Calculated properties

Task: estimate the PET-OMat-S (machine-learned potential) result for InYAl<sub>2</sub>N<sub>4</sub> [#6] (remark: without LO-TO splitting).
Answer: maximum zone-center phonon frequency (no LO-TO splitting) 738 cm⁻¹